CoPtPdCu (P4mm), spins up-up-down by GGA-PBEsol → DOS within ~0.4 eV of E_F 1.177 states/eV per atom, spin polarization near the Fermi level -13.63 %, maximum site-projected spin moment 1.868 μB
Cu₂ZnSnS₃Se (Cc) by r²SCAN → DOS within ~0.4 eV of E_F 0.283 states/eV per atom